Within BLYP, a neutral S vacancy (V(S)) in CuInSSe [R3m, rhombohedral] (supercell size: 28 atoms, reference: pure elements) (remark: doubtful: it includes the strain energy of another functional's geometry) is found to have a defect formation enthalpy ΔH_f of 0.45 eV. Within PBE, a 2D sheet of Al2InGaSe4 (remark: doubtful) is found to have an electron affinity χ of 3.89 eV. Within PBE+D3(BJ), ordered Sb2S1.5Te1.5 [Cm, monoclinic] is found to have an avg. interlayer spacing of 9.596 Å. A 2D sheet of Sb3Ga3Se6TeS2 was studied in PBEsol, where its harmonic mean of the directional hole effective masses equals 0.344 m_0.